Simulation summary

sodium carbide (space group Immm) / DFT-r2SCAN / energy relative to the I41/acd structure: -0.340 meV/atom